Calculated properties

Calculations on the cleavage of an isolated B(SH)⁻ ion into B⁻ and neutral SH with ωB97M-V//ωB97X-D3(BJ) (remark: not checked against measurements) yield a fragmentation energy at 0 K of 4.23 eV.